First-principles data

CuClI (P-1), (1 0 0) facet, 12.1 Å thick layer; r2SCAN+D4+SOC; density of states N(E) averaged over approximately EF ± 0.2 eV: 0.890 states/eV per atom
Co4Pt4Ni (I4/mmm), Pt-site Ag, substituted fraction x = 1/12; PBEsol; cell length a: 7.937 Å; c-axis length: 3.638 Å; average distance from the dopant site to its 12 nearest neighbors: 2.665 Å; relative change in volume per atom: 0.395 %